Computed values

Task: estimate the harmonic phonons in HSE06 (with PBEsol+U's Born charges) result for Magnéli phase V4O7.
Answer: mean phonon frequency by HSE06 405 cm⁻¹, zero-point energy by HSE06 75.3 meV per atom, lowest phonon among the waves that double the cell (negative if imaginary) by HSE06 107 cm⁻¹, top of the phonon spectrum by HSE06 861 cm⁻¹, root-mean-square displacement of O along one axis at 0 K by HSE06 0.0521 Å and mean force constant of O by HSE06 225 N/m

Q: What does harmonic phonons in HSE06 (as a correction to r²SCAN's, with PBEsol+U's Born charges) give for monoclinic FeAsO4?
A: The mean phonon frequency by HSE06 is 414 cm⁻¹, the zero-point energy by HSE06 is 77.0 meV per atom, the lowest phonon among the waves that double the cell (negative if imaginary) by HSE06 is 57 cm⁻¹, the top of the phonon spectrum by HSE06 is 997 cm⁻¹ and the mean force constant of Fe by HSE06 is 293.2 N/m.

Q: What does harmonic phonons in HSE06 (as a correction to r²SCAN's) give for Al2Ge2O7 [C2/c]?
A: The mean phonon frequency by HSE06 is 465 cm⁻¹, the zero-point energy by HSE06 is 86.5 meV per atom, the lowest phonon among the waves that double the cell (negative if imaginary) by HSE06 is 70 cm⁻¹, the top of the phonon spectrum by HSE06 is 1045 cm⁻¹, the root-mean-square displacement of O along one axis at 0 K by HSE06 is 0.0559 Å and the mean force constant of O by HSE06 is 324 N/m.

Task: estimate the harmonic phonons in HSE06 (as a correction to r²SCAN's) result for Al10Si2O19 [Pm].
Answer: mean phonon frequency by HSE06 511 cm⁻¹, zero-point energy by HSE06 95.1 meV per atom, lowest phonon among the waves that double the cell (negative if imaginary) by HSE06 39 cm⁻¹, top of the phonon spectrum by HSE06 1260 cm⁻¹, root-mean-square displacement of O along one axis at 0 K by HSE06 0.0525 Å and mean force constant of O by HSE06 332 N/m

Task: estimate the harmonic phonons in HSE06 (as a correction to r²SCAN's, with PBEsol+U's Born charges) result for SrFeSbO5 [C2/c].
Answer: mean phonon frequency by HSE06 360 cm⁻¹, zero-point energy by HSE06 66.9 meV per atom, lowest phonon among the waves that double the cell (negative if imaginary) by HSE06 42 cm⁻¹, top of the phonon spectrum by HSE06 830 cm⁻¹, root-mean-square displacement of Sr along one axis at 0 K by HSE06 0.0429 Å and mean force constant of Sr by HSE06 114.1 N/m

Q: What does harmonic phonons in HSE06 (as a correction to r²SCAN's) give for CaLu2O4 [Pnma]?
A: The mean phonon frequency by HSE06 is 292 cm⁻¹, the zero-point energy by HSE06 is 54.4 meV per atom, the lowest phonon among the waves that double the cell (negative if imaginary) by HSE06 is 38 cm⁻¹, the top of the phonon spectrum by HSE06 is 669 cm⁻¹, the root-mean-square displacement of O along one axis at 0 K by HSE06 is 0.0566 Å and the mean force constant of O by HSE06 is 161 N/m.

Q: What does harmonic phonons in HSE06 (as a correction to r²SCAN's) give for rock-salt SrO?
A: The mean phonon frequency by HSE06 is 221 cm⁻¹, the zero-point energy by HSE06 is 41.1 meV per atom, the lowest frequency by HSE06 among the waves that double the primitive cell (negative if imaginary) is 103.7 cm⁻¹ and the top of the phonon spectrum by HSE06 is 468 cm⁻¹.

Q: What does harmonic phonons in HSE06 (as a correction to r²SCAN's) give for Zn2GeO4 [R-3]?
A: The mean phonon frequency by HSE06 is 370 cm⁻¹, the zero-point energy by HSE06 is 68.7 meV per atom, the lowest phonon among the waves that double the cell (negative if imaginary) by HSE06 is 38 cm⁻¹, the top of the phonon spectrum by HSE06 is 819 cm⁻¹, the root-mean-square displacement of O along one axis at 0 K by HSE06 is 0.0587 Å and the mean force constant of O by HSE06 is 268 N/m.

Q: What does harmonic phonons in HSE06 (as a correction to r²SCAN's) give for Li7NbO6 [R3]?
A: The mean phonon frequency by HSE06 is 415 cm⁻¹, the zero-point energy by HSE06 is 77.1 meV per atom, the lowest phonon among the waves that double the cell (negative if imaginary) by HSE06 is 96 cm⁻¹, the top of the phonon spectrum by HSE06 is 808 cm⁻¹, the mean force constant of Li by HSE06 is 86.9 N/m and the mean frequency of Li's vibrations by HSE06 is 435 cm⁻¹.

Task: estimate the harmonic phonons in HSE06 (as a correction to r²SCAN's) result for DyAl3(BO3)4 [R32].
Answer: mean phonon frequency by HSE06 587.9 cm⁻¹, zero-point energy by HSE06 109.3 meV per atom, lowest phonon among the waves that double the cell (negative if imaginary) by HSE06 65 cm⁻¹ and highest phonon by HSE06 1484 cm⁻¹

Q: What does harmonic phonons in HSE06 (with PBEsol+U's Born charges) give for Al4V2O9 [P-3c1]?
A: The mean phonon frequency by HSE06 is 453 cm⁻¹, the zero-point energy by HSE06 is 84.3 meV per atom, the lowest phonon among the waves that double the cell (negative if imaginary) by HSE06 is 59 cm⁻¹, the top of the phonon spectrum by HSE06 is 831 cm⁻¹, the root-mean-square displacement of V along one axis at 0 K by HSE06 is 0.0358 Å and the mean force constant of V by HSE06 is 364 N/m.

Task: estimate the harmonic phonons in HSE06 (as a correction to r²SCAN's) result for chalcopyrite ZnSiAs2 [I-42d].
Answer: mean phonon frequency by HSE06 217 cm⁻¹, zero-point energy by HSE06 40.4 meV per atom, lowest phonon among the waves that double the cell (negative if imaginary) by HSE06 65 cm⁻¹, top of the phonon spectrum by HSE06 426 cm⁻¹ and root-mean-square displacement of Zn along one axis at 0 K by HSE06 0.04698 Å

Q: What does harmonic phonons in HSE06 (as a correction to r²SCAN's) give for ordered Mg0.75Zn0.25O [Pm-3m]?
A: The mean phonon frequency by HSE06 is 365 cm⁻¹, the zero-point energy by HSE06 is 67.9 meV per atom, the lowest phonon among the waves that double the cell (negative if imaginary) by HSE06 is 144 cm⁻¹, the top of the phonon spectrum by HSE06 is 672 cm⁻¹ and the root-mean-square displacement of Zn along one axis at 0 K by HSE06 is 0.03885 Å.

Q: What does harmonic phonons in HSE06 (as a correction to r²SCAN's) give for Ca6ZrO8 [Fm-3m]?
A: The mean phonon frequency by HSE06 is 309 cm⁻¹, the zero-point energy by HSE06 is 57.4 meV per atom, the lowest frequency by HSE06 among the waves that double the primitive cell (negative if imaginary) is 97.5 cm⁻¹ and the top of the phonon spectrum by HSE06 is 622 cm⁻¹.

Task: estimate the harmonic phonons in HSE06 (with PBEsol+U's Born charges) result for Sr2MnTaO6 [C2/m].
Answer: mean phonon frequency by HSE06 319 cm⁻¹, zero-point energy by HSE06 59.2 meV per atom, lowest phonon among the waves that double the cell (negative if imaginary) by HSE06 42 cm⁻¹, top of the phonon spectrum by HSE06 855 cm⁻¹, root-mean-square displacement of O along one axis at 0 K by HSE06 0.0592 Å and mean force constant of O by HSE06 196 N/m